{"formula": "Zn2BeSe2Br2", "sg": "P-4m2", "xc": "r2SCAN", "electron effective mass [m_0]": 0.41}
{"formula": "PbY4Si3O13", "sg": "P6_3", "xc": "r2SCAN", "magnetic moment per atom [μB/atom]": 0.00}
{"formula": "Mg2WBe3C4 (0001) surface", "sg": "P-3m1", "xc": "r2SCAN", "remark": "may be polar", "surface energy σ [J m-2]": 2.01}
{"formula": "CuZnAuSiTe4", "sg": "I-4", "case": "temperature: 600, bands: hse06, carriers: holes, doping: 19", "xc": "AMSET without the carriers' screening of phonons (r2SCAN's bands fitted to HSE06's, with spin-orbit coupling)", "Seebeck coefficient calculated with AMSET at 600 K and a hole concentration of 10¹⁹ cm⁻³ [uV/K]": 339, "AMSET power factor S²σ at optimal hole doping at 600 K [μW/(cm K²)]": 24.4, "maximum p-type power factor along the best axis at 600 K from AMSET [μW/(cm K²)]": 25.0, "p-type power factor anisotropy at 600 K (AMSET, best-axis peak over worst-axis value at the same doping)": 1.1, "ZT_max (p-type, T = 600 K, κ_ph assumed)": 0.83}
{"formula": "CsRb2Ca2VMo2O12", "sg": "C2/c", "xc": "r2SCAN", "magnetic moment per atom [μB/atom]": 0.00}
{"formula": "TiPtSi", "sg": "F-43m", "case": "temperature: 100", "xc": "Boltzmann equation in PET-MAD, on a structure that the potential relaxed and DFT didn't", "wave-like tunneling fraction of κ_L at 100 K from the Boltzmann transport equation with a machine learning potential [%]": 0.57, "proportion of heat-carrying phonon scattering due to 4-phonon interactions at 100 K (Peierls-Boltzmann equation, machine-learning force field) [%]": 1.1, "κ-weighted median phonon MFP (MLIP, BTE, 100 K) [nm]": 1432.7, "lattice thermal conductivity along the a axis at 100 K from the Boltzmann transport equation with a machine learning interatomic potential [W/m-K]": 215.77, "lattice contribution to the thermal conductivity along b at 100 K (Boltzmann transport, ML interatomic potential) [W/m-K]": 215.77, "MLIP-based BTE lattice thermal conductivity along c at 100 K [W/m-K]": 215.77}
{"formula": "Si4N5", "sg": "C2/m", "xc": "r2SCAN", "compression modulus [GPa]": 152}
{"formula": "BaCd4Se2S3", "sg": "P-4m2", "xc": "r2SCAN+rVV10", "ΔH_f [eV atom⁻¹]": -1.07}
{"formula": "BaCd2Zn2Se5", "sg": "P-4m2", "case": "wavelength: 355, thickness: 2000, diameter: 80, bias: 5, gap: HSE06, bands: semilocal", "xc": "a photodiode's simulation (drift-diffusion, with HSE06's gap and AMSET on r2SCAN's bands)", "PD bandwidth [GHz]": 6.63, "QE at 355 nm [%]": 100, "product of 3 dB bandwidth and QE [GHz]": 6.63, "saturation current density J_sat [A/cm²]": 495.6}
{"formula": "zinc carbodiimide", "sg": "I-4m2", "xc": "DD-r2SCANH with spin-orbit coupling", "DD-r²SCANH direct–fundamental gap difference E_g,dir − E_g [eV]": 0.62}
{"formula": "Rb3Ag2GaSeS3", "sg": "P2_1/c", "xc": "r2SCAN+rVV10", "ΔH_f [eV atom⁻¹]": -0.95}
{"formula": "RbErO2", "sg": "R-3m", "xc": "r2SCAN0", "remark": "4f levels left out", "calculated bandgap energy [eV]": 6.19}
{"formula": "BiNb3SbTe5 (100) surface", "sg": "Fmm2", "xc": "r2SCAN+rVV10", "remark": "may be polar", "surface energy σ [J m-2]": 1.05}
{"formula": "Ti4NbN5", "sg": "C2/m", "xc": "r2SCAN", "compression modulus [GPa]": 301}
{"formula": "Nb5NiAl2", "sg": "I4/mcm", "xc": "PBEsol", "calculated bandgap energy [eV]": 0.00}
{"formula": "digallium tritelluride", "sg": "Imm2", "xc": "r2SCAN+rVV10 with independent particles and HSE06's gap", "variation of the optical absorption onset with polarisation [eV]": 0.80, "high-frequency dielectric constant ε_∞ in the independent-particle approximation": 9.32, "theoretical maximum solar cell efficiency for a film 500 nm thick [%]": 21.1, "absorption coefficient at 589 nm [per μm]": 3.24}
{"formula": "LiWRuRh", "sg": "F-43m", "xc": "HSE06", "atomic volume [Å³ per atom]": 13.3}
{"formula": "CoNiGa2", "sg": "Fm-3m", "xc": "r2SCAN+rVV10", "width of the hyperbolic energy window [eV]": 0.00, "C*": 2, "L* colour parameter": 73, "a* value": 0.00, "b*": -2, "minimum plasma energy over polarizations [eV]": 6.49}
{"formula": "LuAu2ScSe2S2", "sg": "Pmc2_1", "xc": "r2SCANh", "magnetic moment per atom [μB/atom]": 0.00}
{"formula": "AgIn2AsS2", "sg": "Cmc21", "xc": "TASK", "TASK-calculated energy separation between the lowest direct gap and the fundamental gap [eV]": 0.00}
{"formula": "ThNiCuSi2 (112) surface", "sg": "I-4m2", "case": "treated as non-magnetic", "xc": "PBEsol", "work function Φ [eV]": 4.19}
{"formula": "Sc4Tc3In", "sg": "Pmma", "xc": "r2SCAN", "magnetic moment per atom [μB/atom]": 0.00}
{"formula": "KNbS2", "sg": "R3m", "xc": "G0W0@r2SCAN, with spin-orbit coupling where it matters, averaged at 300 K, over all directions", "average electron effective mass (G0W0) [m_0]": 0.69}
{"formula": "CaMg(O2)2", "sg": "R-3", "xc": "r2SCAN+rVV10", "compression modulus [GPa]": 120}